DFT results

Within DFT-r2SCAN, an extra In atom in amorphous La2O3 (Fermi level at mid-gap) (remark: not checked against measurements; a learned potential made the glass) is found to have a lowest-energy charge state of 1 e.
Within DFT-r2SCAN, an In atom (bonded to 6 O; to 7 O without the defect; 3.73 Å from the defect) at an O vacancy holding one H (charge -1; as H on metal; the missing O was bonded to 1 In, 2 Ga and 1 Zn; nearest metals Ga at 1.8 Å, Ga at 2.2 Å, In at 2.5 Å, Ga at 3.0 Å and Zn at 3.2 Å) in amorphous In-Ga-Zn oxide (In:Ga:Zn = 3:2:1) (remark: such values missed their lab check, which had only other elements; a learned potential made the glass; it may ionize in a larger cell; metals trap two of the electrons, and in HSE06 such forms are almost never as stable as charge +1; includes a lasting rearrangement of the glass) is found to have a ¹¹⁵In C_Q of 166 MHz and an asymmetry parameter η of the electric field gradient tensor of 0.29.
A Ga atom (bonded to 4 O; 3.61 Å from the defect) at an O vacancy holding two H (charge 0; as two H on metals; the missing O was bonded to 2 In, 1 Ga and 1 Zn; nearest metals In at 2.0 Å, Ga at 2.3 Å, Zn at 2.6 Å, In at 2.6 Å and Zn at 3.5 Å) in low-density amorphous structure of InGaZnO4 at 4.75 grams per cubic centimetre was studied in LAK on r2SCAN geometries (remark: such values missed their lab check; a learned potential made the glass; includes a lasting rearrangement of the glass), where its C_Q (e²qQ/h) of ⁷¹Ga equals 22.9 MHz.
Within DFT-HSE06, interstitial H near the Si4O5N2/Si(001) interface (Δz = 1.3 Å into Si from interface 1, 1 N bonded in the +1 state, 1 Si in the -1 state) (remark: one site in one model) is found to have a net spin magnetic moment in charge state -1 of 0.00 μB, a closest-neighbor bond length of the H atom, to Si, charge state -1 of 1.518 angstrom and an IAO partial charge on H (charge state -1) of -0.19 e.
The reaction AlMe2* → AlMe* + Me* (further dissociation; following AlMe3 → AlMe2* + Me*; the grafted Al is bonded to two O of the surface) on monoclinic HfO2(-111), bare (simulation box cross-sectional area: 1.31 nm2) was studied in r2SCAN+rVV10 (remark: not checked against measurements), where its reaction barrier equals 0.84 eV and its energy barrier in the reverse direction equals 0.01 eV.
a parallel bilayer of GaSe-type GaTe in AbbA BccB stacking (sites lettered from the bottom, anions in capitals) was studied in rev-vdW-DF2 with spin-orbit coupling (remark: not checked against measurements), where its interlayer electrostatic potential difference (top minus bottom, averaged over each layer's atoms) equals -52.4 mV.
Within PBEsol on r2SCAN geometries, a single interstitial Be atom in a-WSi2 (geometry-optimized from the largest cavities, site average) (remark: not checked against measurements; a learned potential made the glass; the glass settled further at some sites) is found to have a heat of solution relative to bulk Be of -0.13 eV.
Within harmonic transition-state theory on optB88-vdW//rev-vdW-DF2, the reaction RhH(CO)4* → Rh(CO)4* + H* on Rh(111) (remark: the same calculation in rev-vdW-DF2 missed its lab check on barriers; a ligand is bound by another atom than usual; it probably has a faster way to split) is found to have a common logarithm of the rate constant of the back reaction in s⁻¹ per site, at 300 °C and unit coverages of 6.2.
Within LAK on r2SCAN geometries, an O atom (bonded to 1 In, 2 Ga and 1 Zn; 3.03 Å from the defect) at an O vacancy holding one H (charge -1; as H on metal; the missing O was bonded to 2 Ga and 1 Zn; nearest metals Ga at 1.7 Å, Zn at 1.9 Å, Ga at 2.5 Å, Zn at 3.2 Å and Ga at 3.3 Å) in amorphous oxide with a metal composition of In:Ga:Zn = 1:3:6 (remark: such values missed their lab check; a learned potential made the glass; it may ionize in a larger cell; metals trap two of the electrons, and in HSE06 such forms are almost never as stable as charge +1) is found to have a C_Q (e²qQ/h) of ¹⁷O of -3.94 MHz.
O(N)-Si(N) in beta-trisilicon tetranitride (P63/m) (charge -1, spin 1/2, on the N site with 3 Si at a mean 1.74 Å and the N site with 3 Si at a mean 1.74 Å, about C1 symmetry, nucleus: Si with 1 O at 1.66 Å, 2 N at 1.73 to 1.75 Å and 1 Si at 2.17 Å, 3.22 Å from the atom with the most spin) was studied in DFT-HSE06, where its N↑ − N↓ in the atom's Voronoi cell equals 0.017 electrons, its local s-channel spin population (PAW-sphere projection) equals 0.003 electrons, its p-orbital spin population in the atom's PAW sphere equals 0.007 electrons and its d contribution to the site's PAW-sphere spin magnetisation equals 0.001 electrons.
Within harmonic transition-state theory on r2SCAN+rVV10//rev-vdW-DF2, the surface step Ir(C2H4)* → Ir* + C2H4* on the Al/Ir-terminated (110) facet of IrAl at 5.9 AlCl/nm² precoverage (slab area 1.02 × 10⁻¹⁴ cm² per cell) (remark: the same calculation in rev-vdW-DF2 missed its lab check on clean surfaces' barriers; an adsorbed state may be short-lived; the layer rearranges into a higher form than its reference, and a lower one may exist; only an estimate, as no saddle converged) is found to have a common logarithm of the rate constant of the back reaction in s⁻¹ per site, at 300 °C and unit coverages of -1.3.
The reaction Sr-O + H2 → Sr-H + H-O of one molecule with one Sr-O bond in glassy SrTiO3 (one Sr–O bond (2.54 Å, chosen for a low saddle-point energy), Sr under attack 7-fold coordinated by O, leaving O shared by 1 Ti and 3 Sr at 100°, 104° and 146° to the bond) was studied in PBE0-D3(BJ) on r2SCAN+rVV10 geometries (remark: the same calculation in r2SCAN+rVV10 missed its lab check on reaction energies; a learned potential made the glass; other bonds change too; the search is unsure in glasses with a metal; reducing the cations instead may be far more favourable; the attacked bond doesn't fully break), where its ΔE_rxn (vs. free molecule + empty glass, negative = favourable) equals 0.03 eV.
Within DFT (LDA), zinc blende AlN doped with 25% Y on the cation sites (zero pressure, one Al36Y12N48 SQS) (remark: not checked against measurements) is found to have an energy above the wurtzite phase of 20.3 meV per formula unit.
Within LAK ΔSCF on r2SCAN geometries, an N atom (bonded to 6 Ta at 2.19 to 2.29 Å; 3.1 Å from the defect's centre; 2.3 Å into the electrode from the electrode's outer plane) at an N vacancy (in the electrode's outer plane) in a stack of amorphous Al2O3 between TaN(001) electrodes with 4.8 more O per nm² (remark: atoms' shifts narrowly missed their lab check; one small model of the interface; the stack has a lower, rebuilt form) is found to have a Fermi-level-referenced N 1s binding energy (calibrated with one measured line) of 397.80 eV and a N 1s binding energy shift with respect to the average peak position within the electrode without the defect of -0.31 eV.
polar orthorhombic (Pca21) ZrO2 with N on 1.56% of the anion sites and H on 1.56% of the anion sites (stress-free, Zr32O62NH cell) was studied in DFT-r2SCAN (remark: not checked against measurements), where its a-axis length equals 5.282 angstrom, its unit-cell parameter b equals 5.072 angstrom and its c lattice parameter equals 5.103 angstrom.
Within r2SCAN + one-dimensional multiphonon theory with HSE06 coupling, a C(i) center in baddeleyite (zirconium(IV) oxide) (spin-polarized, total moment 1 μB at charge state +3 and 0 μB at charge state +2, not the lowest-energy structure but a metastable one at charge state +3) (remark: one charge is never the lowest (negative U); the host also self-traps holes; the repulsion is overstated; such values missed their lab check badly, and real capture can be far faster) is found to have a direct multiphonon hole capture cross-section at 300 K, charge state +2 of 7.2e-21 cm².
Si-doped BAs (F-43m, 5.7×10²⁰ cm⁻³, 1.56% of B sites substituted) (regularly spaced neutral dopants, constrained to the pristine r2SCAN cell, no SO coupling) was studied in HSE06 on r2SCAN geometries (remark: this method missed its lab check), where its calculated bandgap shift upon doping, measured between the host-like band edges equals -0.061 eV.
Within DFT (LDA), Mn at the Σ5(001) twist GB in fcc Cu (substitutional at Cu site, 3.13 solute atoms/nm²) is found to have a magnetic moment at the Mn solute site of 3.67 μB.
Within HISS, V_N near the interface of coherently strained Al0.5Ga0.5N on GaN(0001) (4.1 Å into Al0.5Ga0.5N from interface 2, N-face (000-1) GaN against Al0.5Ga0.5N, site bonded to 2 Al + 2 Ga) (remark: one site in one model; the same calculation in HSE06 missed its lab check) is found to have an E_t − E_v (+3/+1), GaN of 0.79 eV, an E_t − E_v (+1/0), GaN of 3.59 eV and an E_t − E_v (0/-1), GaN of 3.89 eV.
Within DFT-r2SCAN, interstitial N in Ni2Al3 (P-3m1) (under 1 bar each of NH3 and H2, if no compound forms) (remark: not checked against measurements; the lowest interstitial has a host atom off its site, which may take a high barrier to reach; in the undisturbed crystal it would dissolve less, bind to vacancies more strongly and perhaps move faster) is found to have a log₁₀ solubility of N (N/host atomic ratio) at 100 °C of -16.1, a log₁₀ solubility of N (N/host atomic ratio) at 400 °C of -8.1 and a log₁₀ solubility of N (N/host atomic ratio) at 800 °C of -4.1.
zirconium-doped wurtzite AlN (6.25% of the cation sites) with 2.08% compensating cation vacancies (uniform switching path through layered-hexagonal, (0001) film, ε_biax = +3%, one quasirandom Al44Zr3N48 cell) was studied in DFT (LDA) (remark: not checked against measurements), where its transition-state energy for polarization switching, relative to the initial polar state equals 109.7 meV per formula unit, its E_reversed − E_initial (dopants fixed in place) equals 0.1 meV per formula unit and its P_s = ΔP/2 along the c axis equals 108.4 μC/cm².
Within ωB97X-D3(BJ), gaseous MoH(N(SiH3)2)(MeCp)(CO)(NO) is found to have a μ_tot of 4.49 D.
interstitial H atom in the vicinity of the a-ZrO2/a-Al2O3 interface (0.3 Å inside a-Al2O3 from interface 2, coordinated by 1 O (q = +1) or 2 Zr (q = -1)) was studied in DFT-HSE06 (remark: one site in one model; its depth differs with its charge; this method missed its lab check), where its +1/-1 trap level above the valence band edge of amorphous ZrO2 equals 3.61 eV, its E_CBM(a-ZrO2) − ε(+1/-1) equals 1.45 eV, its +1/-1 trap level above the valence band edge of amorphous Al2O3 equals 3.22 eV and its E_CBM(a-Al2O3) − ε(+1/-1) equals 2.22 eV.
the gas-phase ion-pair formation e⁻ + YCp2H → YCpH⁺ + Cp⁻ + e⁻ was studied in ωB97M-V//ωB97X-D3(BJ) (remark: not checked against measurements), where its E_th (thermochemical, 0 K) equals 8.25 eV.
Within ωB97X-D3(BJ), the reactant complex of the gas-phase abstraction Co(acac)2 + O → Co(CH3C(O)CHC(CH2)O)(acac) + OH (sextet; acac: acetylacetonate) is found to have a S − ΣS(free reactants) at 298 K, 1 bar of -118.9 J/(mol K), an additional inter-reactant Co–O bond distance of 1.74 angstrom, a bond order (Mayer) of the additional Co···O bonding interaction between the reactants of 1.29, a net charge of the first reactant fragment from Hirshfeld population analysis of 0.21 e and an α minus β electron population on the first reactant's atoms of 3.68.
Within ωB97M-V//ωB97X-D3(BJ), the gas-phase dissociative ionization e⁻ + MnCp(CO)2(PH3) → MnCp(CO)(PH3)⁺ + CO + 2 e⁻ (remark: not checked against measurements; far from the other functionals; a ground state's spin is unsure) is found to have an E_th (thermochemical, 0 K) of 7.49 eV.
Within rev-vdW-DF2//r2SCAN+rVV10, the reaction O-H* + SnEt4 → O-SnEt3* + C2H6 (first ligand exchange) on hydroxylated rutile SnO2(110) with 4.7 on-top OH and 4.7 bridging OH per square nanometre (slab model with a 1.29 nm² lateral cell) (remark: r2SCAN+rVV10 missed its lab check on barriers; other bonds change too; sensitive to the slab's thickness) is found to have an activation barrier relative to the adsorbed state of 1.03 eV, an apparent activation energy (TS relative to the separated reactants) of 0.46 eV, a reverse activation energy from the adsorbed products of 1.80 eV and a max(E_j − E_i) over all states i and later states j of the reaction path, including the desorbed state of 1.03 eV.
Cleavage through a sheet of interstitial H in the (100) plane of Mo (Im-3m) (2.52 H per nm² or 1 per 4 primitive cells of the plane, neutral cell, cut between atomic planes 1.58 Å apart, with H on the relaxed surface after cleaving) was studied in DFT-r2SCAN (remark: r2SCAN probably overstates the clean faces' magnetism), where its vacuum work function (of the face with H) equals 4.34 eV.
Within DFT-HSE06, Au on Si's site next to Se on Si's site in diamond cubic Si (Fd-3m) (charge +2, spin 1/2, about Cs symmetry) is found to have a spin population summed over all Au atoms of 0.18 electrons, a spin population summed over all Se atoms of 0.01 electrons and a spin population summed over all Si atoms of 0.81 electrons.
Hf on Si's site near the interface of monoclinic HfO2(001) on amorphous SiO2 (layer: amorphous SiO2, distance from interface 2: 1.6 Å, bonded atoms: 4 O) was studied in HISS (remark: one site in one model; includes a wider rearrangement of the stack; not converged with the cell's size; the same calculation in HSE06 missed its lab check), where its effective correlation energy U_eff at charge state -1 equals 0.27 eV.
A Sn(Ti) center in rutile titanium(IV) oxide was studied in DFT-HSE06 (remark: this charge state isn't settled), where its closest tin–oxygen distance, charge state +2 equals 1.94 angstrom and its displacement of Sn from the lattice site in charge state +2 equals 0.28 angstrom.
Within TASK on r2SCAN geometries, MgZnO2:F (Pmc2₁, No. 26) with F substituting for 1.56% of the O (6.6×10²⁰ cm⁻³) (ordered alloy, periodic array of neutral dopants, site beside 2 Mg and 2 Zn, at the undoped r2SCAN lattice, site symmetry m, no spin-orbit coupling) (remark: not checked against measurements; another form is close in energy, and other methods may prefer it) is found to have a ΔE_VBM (doped minus undoped, host cores aligned) of -0.007 eV, a valence-band-edge spectral weight after doping of 93 %, a F share of the VB edge of 0.0 %, a conduction-band shift ΔE_c relative to the undoped crystal, aligned at the host cores of -0.101 eV, a conduction-band-edge spectral weight after doping of 99 % and a proportion of the CBM wavefunction residing on F of 0.6 %.